tetragonal Li-Cu-In compound LiCuIn4 (I422) by r2SCAN meta-GGA → magnetization M 0.0 μ_B/atom
PbLa2Br2 (P-3m1) by HSE06 hybrid DFT → theoretical energy gap 0.5 eV
pyrochlore Y2Ti2O7 (Fd-3m) by r2SCAN meta-GGA → shear modulus 111 GPa, elastic modulus (E) 281 GPa
tetragonal gadolinium vanadium oxide (GdVO4) (I41/amd), ion: H, by: interstitial, directions: 3 by a search for hops corrected in HSE06 (with a learned potential, which alone relaxed some or all structures) → HSE06 hydrogen interstitial migration energy for three-dimensional diffusion 0.559 eV
tetragonal Ba8 Mg1 O48 Sr7 Ti16 (I4/mmm) by r²SCANh → theoretical energy gap 3.1 eV
beta-As2Te3 (R-3m) by G0W0 with spin-orbit coupling → theoretical energy gap 0.3 eV [observed: As2Te3 (amorphous): optical gap 0.83 eV (300 K, liquid quenched)]
orthorhombic cesium nickel arsenide (Cs2NiAs2) (Cmcm), (100) facet by HSE06, as a correction to r²SCAN+rVV10 → HSE06 ionisation potential (IP) 3.03 eV, HSE06 electron affinity 1.50 eV
monoclinic palladium selenide (Pd7Se2) (P21/c), (012) facet by r2SCAN meta-GGA → adsorption energy E_ads of H at the r2SCAN level -0.46 eV